First-principles data

hafnium zirconate [P2₁], electron transport by PBEsol on HSE06 bands+SOC (remark: Along at least one direction, the mobility isn't converged) => effective DOS at room temperature 25 ×10¹⁹ per cm³, calculated Seebeck coefficient S at room temperature and 1 × 10¹⁸ cm⁻³ -630 μV K⁻¹, PF_max (model, 300 K) 5.3 μW/(cm K²), electronic dielectric constant 4.60, total dielectric constant (electronic + ionic) 24.9, maximum phonon energy 98 meV
orthorhombic BeSiN2 [Pna21], holes by PBEsol on HSE06 bands (remark: Along at least one direction, the mobility isn't converged) => effective DOS at room temperature 8.2 ×10¹⁹ per cm³, calculated Seebeck coefficient S at room temperature and 1 × 10¹⁸ cm⁻³ 570 μV K⁻¹, PF_max (model, 300 K) 41 μW/(cm K²), electronic dielectric constant 4.10, total dielectric constant (electronic + ionic) 8.3, maximum phonon energy 137 meV
β-gallium monosulfide, electron transport by PBEsol on HSE06 bands (remark: Along at least one direction, the mobility isn't converged; The power factor isn't converged with the carriers' mesh of wavevectors) => effective DOS at room temperature 4.8 ×10¹⁹ per cm³, calculated Seebeck coefficient S at room temperature and 1 × 10¹⁸ cm⁻³ -490 μV K⁻¹, PF_max (model, 300 K) 18 μW/(cm K²), electronic dielectric constant 5.90, total dielectric constant (electronic + ionic) 8.1, maximum phonon energy 45 meV
Sb₂Se₂Te [R3m], positive charge carriers (holes) by PBEsol on HSE06 bands+SOC (remark: The mobility isn't shown to be converged with the carriers' mesh of wavevectors; Its two meshes differ by a factor of 1.5 or more, so the mobility and what follows from it may be far off; The power factor isn't converged with the carriers' mesh of wavevectors) => effective DOS at room temperature 0.65 ×10¹⁹ per cm³, calculated Seebeck coefficient S at room temperature and 1 × 10¹⁸ cm⁻³ 310 μV K⁻¹, PF_max (model, 300 K) 9.8 μW/(cm K²), electronic dielectric constant 26.2, total dielectric constant (electronic + ionic) 87.7, maximum phonon energy 24 meV